## α-cristobalite SiO2(101) slab bearing 4.9 single silanols (≡Si-OH) per square nanometer of surface, band of the antisymmetric C-H stretch of CH3 bonded to Si (6 modes per cell) at the reacting site before the step O-SiMe3* + Al2Me6 → O-Al2Me5* + SiMe4 (earlier: SiMe3(NMe2) binds at O-H and loses NMe2 as HNMe2), in-plane cell area of 1.6 nm²
PBEsol results
remark: not checked against measurements; rough, from few k-points
integrated IR absorption intensity per cell, summed over both in-plane polarisations: 15 km/mol